## α-Al2O3 [R-3c], Cl on O's site next to Hf on Al's site, in its lowest form at each charge
DD-r2SCAN results
remark: the supercell may bias an open shell's anisotropy; not checked against measurements
lowest principal value of the force dipole tensor at defect charge q = +1, Fermi level at the top of the valence band (positive when it dilates the crystal): 29.4 eV
middle principal elastic dipole moment at charge +1, Fermi level at VBM (sign convention: positive expands the crystal): 38.9 eV
largest elastic dipole eigenvalue at charge +1, Fermi energy at the valence-band maximum (positive if the lattice expands): 44.9 eV